First-principles data

Within r²SCAN + spin-orbit coupling, hole carriers in orthorhombic SnTi3O8 (space group Immm) is found to have a S (900 K, doping 1e+18 cm⁻³) of 721 uV/K, a S (900 K, doping 1e+19 cm⁻³) of 523 uV/K, a S (900 K, doping 1e+20 cm⁻³) of 326 uV/K and a S (900 K, doping 1e+21 cm⁻³) of 146 uV/K.
rhombohedral WNiMg2O6 (space group R3) (at 600 K) was studied in r²SCAN+U, where its 3rd-order/2nd-order force ratio in percent for thermal displacements with classical statistics equals 23, its four-phonon scattering as a percentage of all scattering of heat-carrying phonons equals 9 and its 100 × κ_C/(κ_P + κ_C) equals 16.
triclinic ZnC6H2O4N2·2H2O (space group P-1) was studied in r²SCAN+rVV10, where its mean Zn on-site force constant equals 144 N/m, its mean C on-site force constant equals 825 N/m, its mean O on-site force constant equals 466 N/m, its mean N on-site force constant equals 649 N/m and its mean H on-site force constant equals 241 N/m.
cubic NiDySb (space group F-43m) was studied in r2SCAN meta-GGA, where its largest linear electro-optic coefficient equals 2.50 pm/V, its (n³r)_max equals 172 pm/V, its highest n³r normalized by the relative permittivity in the field direction equals 8.71 pm/V and its n equals 4.099.
tetragonal AlLaSrO4 (space group I4mm) was studied in r2SCAN meta-GGA, where its C11 equals 267 GPa, its C12 equals 96.8 GPa, its C13 equals 117 GPa, its C33 equals 258 GPa, its C44 equals 92.6 GPa and its C66 equals 119 GPa.
Within r2SCAN meta-GGA, alpha-Ta5Si3 (space group I4/mcm) (at 300 K) is found to have a 50% thermal conductivity accumulation frequency at 100 nm grain size of 82 cm-1 and a 90% thermal conductivity accumulation frequency at 100 nm grain size of 184 cm-1.
BiCuF5 (space group C2/c) was studied in r2SCAN meta-GGA (remark: has imaginary modes; without LO-TO splitting), where its highest phonon wavenumber at q = 0 (without LO–TO splitting) equals 562 cm-1.
Within r2SCAN meta-GGA, cubic Ir3Cr (space group Pm-3m) is found to have a Cr spin moment magnitude (with SOC) of 2.35 Bohr magnetons, an Ir spin moment magnitude (with SOC) of 0.31 Bohr magnetons and a total spin magnetization with SOC of 1.43 μB per formula unit.
Within r2SCAN meta-GGA, tetragonal Th3Ge2 (space group P4/mbm) is found to have a mean phonon frequency ⟨ω⟩ for Th atoms of 85 cm-1 and a mean phonon frequency ⟨ω⟩ for Ge atoms of 149 cm-1.
SnNiHf half-Heusler (at 300 K) was studied in r2SCAN meta-GGA, where its 50% thermal conductivity accumulation frequency at 100 nm grain size equals 91 cm-1 and its 90% thermal conductivity accumulation frequency at 100 nm grain size equals 158 cm-1.
Within r2SCAN meta-GGA, monoclinic CsC2N5 (space group C2/c) is found to have a mean Cs on-site force constant of 29 N/m, a mean C on-site force constant of 841 N/m and a mean N on-site force constant of 580 N/m.
Electrons as charge carriers in tetragonal ZnMg3O4 (space group P4/mmm) was studied in r²SCAN + spin-orbit coupling, where its S (300 K, doping 1e+18 cm⁻³) equals -358 uV/K, its S (300 K, doping 1e+19 cm⁻³) equals -173 uV/K and its S (300 K, doping 1e+20 cm⁻³) equals -50 uV/K.
Within r²SCAN+U and HSE06, SrCaCoF6 (space group P-31c) is found to have an ε_inf of 2.05, a lattice contribution to the permittivity ε_latt of 6.00, a n of 1.43, a Δn of 0.029, a R (below E_g) of 0.031 and an electronic polarizability volume of 8.65 Å³ per formula unit.
Within r2SCAN meta-GGA, hexagonal Al2CuAgO4 (space group P-6m2) is found to have a n_o of 2.372 and a refractive index n_c (E ∥ c) of 2.156.
Within r2SCAN meta-GGA, trigonal Mg2SrN2 (space group P-3m1) (at 300 K) is found to have an a-axis lattice thermal conductivity of 12 W/(m K), a κ_ph ∥ b of 12 W/(m K) and a c-axis phonon thermal conductivity k_ph of 8.0 W/(m K).
Electrons as charge carriers in monoclinic TaInO4 (space group C2/m) was studied in HSE06 + spin-orbit coupling, where its S (900 K, doping 1e+18 cm⁻³) equals -603 uV/K, its S (900 K, doping 1e+19 cm⁻³) equals -406 uV/K, its S (900 K, doping 1e+20 cm⁻³) equals -218 uV/K and its S (900 K, doping 1e+21 cm⁻³) equals -86 uV/K.